Simulation summary

Within DFT (r2SCAN), an O atom (bonded to 1 Ga and 3 Zn; 3.11 Å from the defect) at an O vacancy holding one H (charge -1; as H on metal; the missing O was bonded to 4 Zn; nearest metals Zn at 1.8 Å, Zn at 1.8 Å, Zn at 2.0 Å, Zn at 2.2 Å and Ga at 3.1 Å) in amorphous Ga-Zn oxide (Ga:Zn = 1:2) (remark: such values missed their lab check; a learned potential made the glass; it may ionize in a larger cell; metals trap two of the electrons, and in HSE06 such forms are almost never as stable as charge +1) is found to have a ¹⁷O quadrupolar coupling constant C_Q of 4.11 MHz and a η (EFG) of 0.20.
Within DFT (r2SCAN), an O atom (neighbours Zn at 1.92 Å (which has 3 O), Zn at 1.92 Å (5 O), Zn at 1.95 Å (4 O), Zn at 1.96 Å (3 O); 2.53 Å from the defect) at an O vacancy holding one H (charge -1; as H on metal; the missing O was bonded to 4 Zn; nearest metals Zn at 1.6 Å, Zn at 1.7 Å, Zn at 1.7 Å, Zn at 2.2 Å and Zn at 3.5 Å) in Ga-Zn-O in the amorphous phase (Ga:Zn at. ratio 1:5) (remark: such values missed their lab check; a learned potential made the glass; metals trap two of the electrons, and in HSE06 such forms are almost never as stable as charge +1) is found to have a ¹⁷O quadrupolar coupling constant C_Q of -1.37 MHz and a η (EFG) of 0.30.
Within HSE06 on r2SCAN geometries, an O atom (bonded to 1 In, 1 Ga and 2 Zn; 3.16 Å from the defect) at an O vacancy with one H 2.1 Å away (charge -1; as H on metal; the missing O was bonded to 1 Ga and 2 Zn; the metals nearest to the vacant site are Ga at 1.5 Å, Zn at 1.6 Å, Zn at 1.9 Å, Ga at 3.3 Å and Zn at 3.4 Å) in amorphous mixed oxide of indium, gallium and zinc in the atomic proportions 1:1:4 (remark: such values missed their lab check; a learned potential made the glass; it may ionize in a larger cell; metals trap two of the electrons, and in HSE06 such forms are almost never as stable as charge +1) is found to have a ¹⁷O quadrupolar coupling constant C_Q of -2.42 MHz.
Within HSE06 on r2SCAN geometries, an O atom (bonded to 1 In and 3 Zn at 1.94 to 2.12 Å) in amorphous In-Zn oxide (In:Zn = 1:2) (defect-free, quenched sample 3) (remark: such values missed their lab check; a learned potential made the glass) is found to have a ¹⁷O quadrupolar coupling constant C_Q of -1.75 MHz.
Within DFT (r2SCAN), an O atom (of a hydroxyl; neighbours Ga at 1.89 Å (which has 5 O), Ga at 1.94 Å (4 O); H at 0.984 Å; 0.98 Å from the defect) at an O vacancy holding two H (charge +2; as one H on metal and a hydroxyl; the missing O was bonded to 3 Ga; nearest metals Ga at 2.0 Å, Ga at 2.1 Å, Ga at 2.3 Å, Ga at 2.8 Å and Ga at 3.1 Å) in In-Ga-O in the amorphous phase (In:Ga at. ratio 1:2) (remark: such values missed their lab check; a learned potential made the glass) is found to have a ¹⁷O quadrupolar coupling constant C_Q of 7.32 MHz and a η (EFG) of 0.52.
An O atom (bonded to 2 In and 2 Ga at 1.85 to 2.29 Å) in amorphous In-Ga oxide (In:Ga = 2:1) (defect-free, quenched sample 4) was studied in HSE06 on r2SCAN geometries (remark: such values missed their lab check; a learned potential made the glass), where its ¹⁷O quadrupolar coupling constant C_Q equals -2.57 MHz.
An O atom (bonded to 1 In and 3 Zn; 3.11 Å from the defect) at an O vacancy holding one H (charge +1; as H on metal; the missing O was bonded to 1 In, 1 Ga and 1 Zn; nearest metals Zn at 1.9 Å, In at 2.2 Å, In at 3.0 Å, Zn at 3.1 Å and Zn at 3.1 Å) in amorphous mixed oxide of indium, gallium and zinc in the atomic proportions 2:1:3 was studied in LAK on r2SCAN geometries (remark: such values missed their lab check; a learned potential made the glass; includes a lasting rearrangement of the glass; the sign means little, as η is near 1), where its ¹⁷O quadrupolar coupling constant C_Q equals 1.73 MHz.
Within DFT (r2SCAN), an O atom (bonded to 3 Ga; 3.02 Å from the defect) at interstitial H (charge -1; as H on metal; nearest metals Ga at 1.6 Å, In at 2.1 Å, Ga at 3.0 Å, Ga at 3.0 Å and Ga at 3.3 Å) in In-Ga-O in the amorphous phase (In:Ga at. ratio 1:5) (remark: such values missed their lab check; a learned potential made the glass; usually not the lowest form at this charge) is found to have a ¹⁷O quadrupolar coupling constant C_Q of 4.83 MHz and a η (EFG) of 0.75.
Within DFT (r2SCAN), an O atom (bonded to 1 In, 1 Ga and 1 Zn; to 1 In and 2 Ga without the defect; 3.28 Å from the defect) at interstitial H (charge -1; as a hydroxyl; nearest metals Ga at 2.4 Å, Ga at 2.7 Å, Ga at 2.7 Å, Zn at 2.7 Å and Zn at 2.7 Å) in amorphous In-Ga-Zn oxide (In:Ga:Zn = 1:3:2) (remark: such values missed their lab check; a learned potential made the glass; metals trap two of the electrons, and in HSE06 such forms are almost never as stable as charge +1; includes a lasting rearrangement of the glass) is found to have a ¹⁷O quadrupolar coupling constant C_Q of 3.95 MHz and a η (EFG) of 0.39.
An O atom (bonded to 1 In and 2 Ga at 1.80 to 2.31 Å) in amorphous mixed oxide of indium, gallium and zinc in the atomic proportions 1:4:1 (sample 6, generated by quenching, no defect introduced) was studied in HSE06 on r2SCAN geometries (remark: such values missed their lab check; a learned potential made the glass; the sign means little, as η is near 1), where its ¹⁷O quadrupolar coupling constant C_Q equals -5.45 MHz.
Within DFT (r2SCAN), an O atom (bonded to 1 In and 2 Zn at 1.88 to 2.12 Å) in amorphous In-Ga-Zn oxide (In:Ga:Zn = 5:1:6) (defect-free, quenched sample 6) (remark: such values missed their lab check; a learned potential made the glass) is found to have a ¹⁷O quadrupolar coupling constant C_Q of 3.47 MHz and a η (EFG) of 0.55.
Within DFT (r2SCAN), an O atom (bonded to 3 In and 1 Zn; 3.21 Å from the defect) at an O vacancy (charge 0; the missing O was bonded to 1 In, 1 Ga and 1 Zn; nearest metals Ga at 1.6 Å, Zn at 1.6 Å, In at 1.9 Å, Ga at 3.5 Å and Ga at 3.6 Å) in amorphous InGaZnO4 (cooled at 3 K/ps) (remark: such values missed their lab check; a learned potential made the glass) is found to have a ¹⁷O quadrupolar coupling constant C_Q of 2.71 MHz and a η (EFG) of 0.73.